compound	symmetry	case	functional	remark	result
Cu10InSn	C2/m, monoclinic	-2.4% isotropic strain within the (010) plane	r2SCAN	-	lowest optical phonon at the zone centre (negative if imaginary) 34.13 cm⁻¹
GeSe2	I4/mcm, tetragonal	-	SevenNet-l3i5 (machine-learned potential)	-	lowest optical phonon at the zone centre (negative if imaginary) -52.47 cm⁻¹
Ta4Cu	Fmmm	-	EAM (force field)	doubtful: it relaxed to a cell whose proportions differ from the given one's by over 8%; without LO-TO splitting	highest zone-center phonon 193 cm⁻¹
Ca4As2ClBr	P2/m	-	HSE06	-	computed smallest direct gap 2.194 eV; hole mass (harmonic mean over directions) 0.604 m_e
AgInSe2O8	C2/m, monoclinic	-	HSE06	-	computed smallest direct gap 3.216 eV
Ti3Ru3BP2	P-62m, hexagonal	-	PET-OMat-S (machine-learned potential)	-	elastic constant C44 118.5 GPa; Poisson's ratio (Hill average) 0.295; longitudinal speed of sound in a polycrystal 6.741 km/s; transverse speed of sound in a polycrystal 3.633 km/s; elastic Debye temperature 513.4 K
Cs2MoOF5	I4mm, tetragonal	(001) biaxial strain, ε_∥ = -3.6%, ε_⊥ = 0	PBEsol	-	magnetic moment 0.11 μB per atom
Ag2HgGeS3Te	Cm, monoclinic	+3% isotropic strain within the (001) plane	SevenNet-0 (machine-learned potential)	-	energy relative to the unstrained cell 3.938 meV/atom; mean in-plane stress, positive in tension 0.802 GPa